Calculated properties

With r2SCAN, we obtain for an O atom (bonded to 3 Ga; 2.88 Å from the defect) at an O vacancy holding one H (charge -1; as H on metal; the missing O was bonded to 3 Ga; nearest metals Ga at 1.4 Å, Ga at 1.9 Å, Ga at 2.0 Å, Ga at 3.2 Å and Ga at 3.5 Å) in amorphous indium gallium oxide with an atomic In:Ga ratio of 1:5 (remark: not checked against measurements; a learned potential made the glass; metals trap two of the electrons, and in HSE06 such forms are almost never as stable as charge +1; without the cell's charged background, about 0.2 eV higher per unit of positive charge; with the core hole its sign may differ) an initial-state oxygen 1s core-electron binding energy minus its mean value in the film without defects of 0.18 eV and an initial-state chemical shift of the O 1s XPS binding energy from the same atom's defect-free value of 0.10 eV. Calculations on an O atom (bonded to 2 In and 1 Ga; 3.32 Å from the defect) at an O vacancy holding two H (charge +2; as one H on metal and a hydroxyl; the missing O was bonded to 1 In and 2 Ga; nearest metals Ga at 1.9 Å, In at 2.1 Å, Ga at 2.5 Å, In at 3.1 Å and Ga at 3.5 Å) in a-InGaZnO (In:Ga:Zn = 2:3:1) with r2SCAN (remark: not checked against measurements; a learned potential made the glass; without the cell's charged background, about 0.2 eV higher per unit of positive charge; with the core hole its sign may differ) yield an initial-state oxygen 1s core-electron binding energy minus its mean value in the film without defects of 0.16 eV and an initial-state chemical shift of the O 1s XPS binding energy from the same atom's defect-free value of 0.15 eV. With r2SCAN, we obtain for an O atom (neighbours Zn at 2.03 Å (which has 5 O), In at 2.05 Å (6 O), In at 2.14 Å (4 O); 3.57 Å from the defect) at an O vacancy with one H 3.0 Å away (charge -1; as H on metal; the missing O was bonded to 1 In, 1 Ga and 1 Zn; the metals nearest to the vacant site are Zn at 1.6 Å, In at 2.0 Å, Ga at 2.5 Å, Zn at 3.1 Å and Zn at 3.5 Å) in amorphous InGaZnO4 generated with a cooling rate of 270 K/ps (remark: not checked against measurements; a learned potential made the glass; it may ionize in a larger cell; metals trap two of the electrons, and in HSE06 such forms are almost never as stable as charge +1; includes a lasting rearrangement of the glass; without the cell's charged background, about 0.2 eV higher per unit of positive charge; with the core hole its sign may differ) an initial-state oxygen 1s core-electron binding energy minus its mean value in the film without defects of -1.11 eV and an initial-state chemical shift of the O 1s XPS binding energy from the same atom's defect-free value of -0.73 eV. With r2SCAN, we obtain for an O atom (bonded to 3 Ga; 3.44 Å from the defect) at an O vacancy holding one H (charge +1; as H on metal; the missing O was bonded to 2 Ga and 2 Zn; nearest metals Zn at 1.9 Å, Ga at 1.9 Å, Zn at 2.4 Å, Ga at 2.4 Å and Zn at 3.4 Å) in amorphous gallium zinc oxide with an atomic Ga:Zn ratio of 2:1 (remark: not checked against measurements; a learned potential made the glass; without the cell's charged background, about 0.2 eV higher per unit of positive charge; with the core hole its sign may differ) an initial-state oxygen 1s core-electron binding energy minus its mean value in the film without defects of 0.45 eV and an initial-state chemical shift of the O 1s XPS binding energy from the same atom's defect-free value of -0.05 eV. With r2SCAN, we obtain for an O atom (bonded to 3 In; 3.80 Å from the defect) at two interstitial H from a split H2 (charge 0; as one H on metal and a hydroxyl; the metals nearest to either H are In at 1.7 Å, Ga at 2.5 Å, In at 2.7 Å, In at 2.8 Å and In at 3.0 Å) in amorphous In-Ga oxide (In:Ga = 2:1) (remark: not checked against measurements; a learned potential made the glass; with the core hole its sign may differ) an initial-state oxygen 1s core-electron binding energy minus its mean value in the film without defects of -0.33 eV and an initial-state chemical shift of the O 1s XPS binding energy from the same atom's defect-free value of 0.07 eV. With r2SCAN, we obtain for an O atom (bonded to 1 In and 2 Ga; 3.49 Å from the defect) at an O vacancy holding one H (charge +1; as H on metal; the missing O was bonded to 1 In and 2 Ga; nearest metals Ga at 1.8 Å, Ga at 1.9 Å, In at 2.4 Å, Ga at 3.2 Å and Ga at 3.5 Å) in a-InGaZnO (In:Ga:Zn = 1:4:1) (remark: not checked against measurements; a learned potential made the glass; without the cell's charged background, about 0.2 eV higher per unit of positive charge; with the core hole its sign may differ) an initial-state oxygen 1s core-electron binding energy minus its mean value in the film without defects of 0.49 eV and an initial-state chemical shift of the O 1s XPS binding energy from the same atom's defect-free value of 0.11 eV. Calculations on an O atom (bonded to 2 In and 1 Zn; 2.63 Å from the defect) at an O vacancy holding one H (charge +1; as H on metal; the missing O was bonded to 3 In; nearest metals In at 2.0 Å, In at 2.0 Å, In at 2.2 Å, Zn at 3.3 Å and In at 3.6 Å) in amorphous indium zinc oxide with an atomic In:Zn ratio of 5:1 with r2SCAN (remark: not checked against measurements; a learned potential made the glass; without the cell's charged background, about 0.2 eV higher per unit of positive charge; with the core hole its sign may differ) yield an initial-state oxygen 1s core-electron binding energy minus its mean value in the film without defects of -0.57 eV and an initial-state chemical shift of the O 1s XPS binding energy from the same atom's defect-free value of 0.26 eV. Calculations on an O atom (bonded to 3 In and 1 Ga; 2.70 Å from the defect) at an O vacancy with one H 3.5 Å away (charge -1; as H on metal; the missing O was bonded to 1 Ga and 3 Zn; the metals nearest to the vacant site are Zn at 1.5 Å, Ga at 1.7 Å, Zn at 2.0 Å, In at 3.3 Å and Ga at 3.5 Å) in a-InGaZnO (In:Ga:Zn = 3:2:1) with r2SCAN (remark: not checked against measurements; a learned potential made the glass; metals trap two of the electrons, and in HSE06 such forms are almost never as stable as charge +1; without the cell's charged background, about 0.2 eV higher per unit of positive charge; with the core hole its sign may differ) yield an initial-state oxygen 1s core-electron binding energy minus its mean value in the film without defects of 0.02 eV and an initial-state chemical shift of the O 1s XPS binding energy from the same atom's defect-free value of -0.27 eV.